DFT results

transition-state theory on optB88-vdW//r²SCAN+rVV10 predicts that the reaction [C5H14NSi]* + HfCl4 → Cl* + [C5H14NSi]HfCl3* at a full inhibitor layer of (dimethylamino)trimethylsilane (bound by SiMe3(NMe2) → SiC5H14N* + ½ H2; 2.2 per nm²) on pristine Ru(10-10) (cell footprint 0.92 nm², gas pressure set to 10 Pa) (remark: not checked against measurements; a product has no bond to the surface, and might desorb; from a constrained structure, not a true saddle; its electronic state is in doubt; r2SCAN+rVV10's magnetism here may be an artefact; the product can fall back, so it assumes a further step that takes 1 s; with estimated vibrations) has a log10 of the net turnover frequency in s⁻¹ at 150 °C, neglecting competing reactions of -7.8, a log10 of the net turnover frequency in s⁻¹ at 250 °C, neglecting competing reactions of -8.8 and a log10 of the net turnover frequency in s⁻¹ at 350 °C, neglecting competing reactions of -9.5.
transition-state theory on ωB97M-V//r²SCAN+rVV10 gives the reaction Ru(PhEt)(Et-chd) → Ru(PhEt)* + Et-chd (with further changes of bonds; Ru(PhEt)(Et-chd) = (1-ethyl-1,4-cyclohexadiene)(ethylbenzene)ruthenium) on α-cristobalite SiO2(101) surface with 4.9 Si-H groups per nm² (cell footprint 1.63 nm², gas pressure set to 10 Pa) (remark: r2SCAN+rVV10 missed its lab check on sticking probabilities; a lower path may exist; an upper limit; from a constrained structure, not a true saddle; other bonds change too; with estimated vibrations) a log10 of the net turnover frequency in s⁻¹ at 150 °C, neglecting competing reactions of -9.5, a log10 of the net turnover frequency in s⁻¹ at 250 °C, neglecting competing reactions of -7.8, a log10 of the net turnover frequency in s⁻¹ at 350 °C, neglecting competing reactions of -6.6 and a log10 of the net turnover frequency in s⁻¹ at 450 °C, neglecting competing reactions of -5.7.
transition-state theory on optB88-vdW//r²SCAN+rVV10 gives the reaction Ru(dmbd)(CO)2* + H2 → Ru(dmbd)(CO)(H2)* + CO on amorphous HfO2 with 6.7 OH per nm², carrying the product of Ru(dmbd)(CO)3 → Ru(dmbd)(CO)2* + CO (1.19 nm² cell, gas at 10 Pa) (remark: not checked against measurements; one patch of a glass that a learned potential made; the ligand could probably leave far faster unaided; the precursor's own reaction is doubtful; with estimated vibrations) a log10 of the net turnover frequency in s⁻¹ at 150 °C, neglecting competing reactions of -15.7, a log10 of the net turnover frequency in s⁻¹ at 250 °C, neglecting competing reactions of -11.9, a log10 of the net turnover frequency in s⁻¹ at 350 °C, neglecting competing reactions of -9.2 and a log10 of the net turnover frequency in s⁻¹ at 450 °C, neglecting competing reactions of -7.3.
transition-state theory on optB88-vdW//r²SCAN+rVV10 predicts that the reaction Ru(tmm)(CO)3 → Ru(tmm)(CO)2* + CO* (Ru(tmm)(CO)3 = tricarbonyl(trimethylenemethane)ruthenium) at a full inhibitor layer of p-toluidine (bound by toluidine → C7H8N* + ½ H2; 4.0 per nm²), less one molecule per cell, on bare Cu(111) (1.48 nm² cell, gas at 10 Pa) (remark: not checked against measurements; from a constrained structure, not a true saddle; the inhibitors move aside, over an unknown barrier; the product can fall back, so it assumes a further step that takes 1 s; the top may be a constrained point on the way into the layer; with estimated vibrations) has a log10 of the net turnover frequency in s⁻¹ at 150 °C, neglecting competing reactions of -5.9, a log10 of the net turnover frequency in s⁻¹ at 250 °C, neglecting competing reactions of -7.3 and a log10 of the net turnover frequency in s⁻¹ at 350 °C, neglecting competing reactions of -8.2.
transition-state theory on r²SCAN+rVV10 predicts that the reaction C8H20NSi* + H2O → SiMe2(nBu)(NMe2) + OH* at a full inhibitor layer of butyl(dimethylamino)dimethylsilane (bound by SiMe2(nBu)(NMe2) → SiC8H20N* + ½ H2; 2.0 per nm²) on bare W(110) (1.48 nm² cell, gas at 10 Pa) (remark: this method missed its lab check on layers' densities and losses; a higher saddle may lie on the way; the loss may only thin the layer) has a log10 of the net turnover frequency in s⁻¹ at 150 °C, neglecting competing reactions of -4.0, a log10 of the net turnover frequency in s⁻¹ at 250 °C, neglecting competing reactions of -3.1, a log10 of the net turnover frequency in s⁻¹ at 350 °C, neglecting competing reactions of -2.5 and a log10 of the net turnover frequency in s⁻¹ at 450 °C, neglecting competing reactions of -2.0.
transition-state theory on optB88-vdW//r²SCAN+rVV10 gives the reaction C8H20NSi* → CH2* + C7H18NSi* at a full inhibitor layer of butyl(dimethylamino)dimethylsilane (bound by SiMe2(nBu)(NMe2) → SiC8H20N* + ½ H2; 2.0 per nm²) on pristine Mo(110) (surface cell area 1.54 nm²) (remark: r2SCAN+rVV10 missed its lab check on layers' densities and losses; an unconfirmed saddle; faster ways of decomposing weren't searched; the product can fall back, so it assumes a further step that takes 1 s; the products may lie far above their lowest places; with estimated vibrations) a log10 of the net turnover frequency in s⁻¹ at 150 °C, neglecting competing reactions of 1.4, a log10 of the net turnover frequency in s⁻¹ at 250 °C, neglecting competing reactions of 1.2, a log10 of the net turnover frequency in s⁻¹ at 350 °C, neglecting competing reactions of 1.0 and a log10 of the net turnover frequency in s⁻¹ at 450 °C, neglecting competing reactions of 0.8.
transition-state theory on rev-vdW-DF2//r²SCAN+rVV10 predicts that the reaction RuCpEt(CO)2 → Ru(C5H5)(CO)2* + Et* (RuCpEt(CO)2 = dicarbonyl(cyclopentadienyl)(ethyl)ruthenium) at a full inhibitor layer of bis(dimethylamino)dimethylsilane (bound by SiMe2(NMe2)2 → SiC4H12N* + C2H6N*; 1.1 per nm²) on pristine TiN(100) (cell footprint 1.78 nm², gas pressure set to 10 Pa) (remark: not checked against measurements; its electronic state is in doubt; other bonds change too; the inhibitors move aside, over an unknown barrier; the product can fall back, so it assumes a further step that takes 1 s; with estimated vibrations) has a log10 of the net turnover frequency in s⁻¹ at 150 °C, neglecting competing reactions of -13.4, a log10 of the net turnover frequency in s⁻¹ at 250 °C, neglecting competing reactions of -13.7 and a log10 of the net turnover frequency in s⁻¹ at 350 °C, neglecting competing reactions of -13.8.
transition-state theory on rev-vdW-DF2//r²SCAN+rVV10 gives the reaction C5H4N* + H2O → pyridine + OH* at a full inhibitor layer of pyridine (bound by pyridine → C5H4N* + ½ H2; 4.2 per nm²) on pristine Pt(111) (cell footprint 1.67 nm², gas pressure set to 10 Pa) (remark: r2SCAN+rVV10 missed its lab check on layers' densities and losses; the loss may only thin the layer) a log10 of the net turnover frequency in s⁻¹ at 150 °C, neglecting competing reactions of -15.2, a log10 of the net turnover frequency in s⁻¹ at 250 °C, neglecting competing reactions of -12.1, a log10 of the net turnover frequency in s⁻¹ at 350 °C, neglecting competing reactions of -10.0 and a log10 of the net turnover frequency in s⁻¹ at 450 °C, neglecting competing reactions of -8.5.
transition-state theory on optB88-vdW//r²SCAN+rVV10 gives the reaction aniline → C6H6N* + H* (by C-H scission, on the surface's metal atoms) on bare cubic TaN(100), distorted (1.54 nm² cell, gas at 10 Pa) (remark: r2SCAN+rVV10 missed its lab check on sticking probabilities; a structure isn't fully relaxed; assumes that the H is carried off; its electronic state is in doubt; the ideal slab's distortion is peculiar to this cell) a log10 of the net turnover frequency in s⁻¹ at 150 °C, neglecting competing reactions of -0.6, a log10 of the net turnover frequency in s⁻¹ at 250 °C, neglecting competing reactions of 2.2, a log10 of the net turnover frequency in s⁻¹ at 350 °C, neglecting competing reactions of 3.8 and a log10 of the net turnover frequency in s⁻¹ at 450 °C, neglecting competing reactions of 4.2.
transition-state theory on HSE06-D3(BJ)//r²SCAN+rVV10 predicts that the reaction Co(C5H5)* + H2 → CoH(C5H5)* + H* (with that H on an atom that held the fragment) on Cu2O(100) with 5.6 bridging OH per nm² (a model of copper's native oxide), carrying the product of O-H* + CoCp2 → O-Co(C5H5)* + CpH (1.43 nm² cell, gas at 10 Pa) (remark: not checked against measurements; a bond of the adsorbed molecule is much longer than in the gas; a spin crossing wasn't calculated; the precursor's own reaction is doubtful; the product can fall back, so it assumes a further step that takes 1 s) has a log10 of the net turnover frequency in s⁻¹ at 150 °C, neglecting competing reactions of -7.6, a log10 of the net turnover frequency in s⁻¹ at 250 °C, neglecting competing reactions of -7.6, a log10 of the net turnover frequency in s⁻¹ at 350 °C, neglecting competing reactions of -8.0 and a log10 of the net turnover frequency in s⁻¹ at 450 °C, neglecting competing reactions of -8.4.
transition-state theory on rev-vdW-DF2//r²SCAN+rVV10 gives the reaction [C7H5O2]* + MoO2Cl2 → Cl* + [C7H5O2]MoO2Cl at a full inhibitor layer of benzoic acid (bound by PhCOOH + NH2* → C7H5O2* + NH3; 4.3 per nm²), less one molecule per cell, on a-Si3N4 slab terminated by NH2 (4.3 nm⁻²) and NH (4.3 nm⁻²) (cell footprint 1.16 nm², gas pressure set to 10 Pa) (remark: not checked against measurements; an unconfirmed saddle; its edge-sharing tetrahedra may be unusually reactive; one patch of a glass that a learned potential made; the slab has a lower form; with estimated vibrations) a log10 of the net turnover frequency in s⁻¹ at 250 °C, neglecting competing reactions of -14.8, a log10 of the net turnover frequency in s⁻¹ at 400 °C, neglecting competing reactions of -11.6 and a log10 of the net turnover frequency in s⁻¹ at 550 °C, neglecting competing reactions of -9.6.
transition-state theory on r²SCAN+rVV10 gives the reaction Ru(tmm)(CO)3 → C7H5O3Ru* + H* (by C-H scission; Ru(tmm)(CO)3 = tricarbonyl(trimethylenemethane)ruthenium) at a full inhibitor layer of aniline (bound by aniline → C6H6N* + ½ H2; 3.0 per nm²) on pristine Rh(111) (cell footprint 0.99 nm², gas pressure set to 10 Pa) (remark: not checked against measurements; assumes that the H is carried off; r2SCAN+rVV10's magnetism here may be an artefact; with estimated vibrations) a log10 of the net turnover frequency in s⁻¹ at 150 °C, neglecting competing reactions of -14.5, a log10 of the net turnover frequency in s⁻¹ at 250 °C, neglecting competing reactions of -12.2 and a log10 of the net turnover frequency in s⁻¹ at 350 °C, neglecting competing reactions of -10.6.